DFT results

adsorbed N₂H₄ on Mo(110) with preadsorbed (CH₃)₃CN at 1.7 per nm² (slab area 1.75 × 10⁻¹⁴ cm² per cell) was studied in optB88-vdW//rev-vdW-DF2 (remark: the same calculation in rev-vdW-DF2 missed its lab check on clean surfaces; the clean surface's cell may differ in width), where its adsorption energy penalty vs. the clean surface (positive = weaker binding) equals 0.08 eV.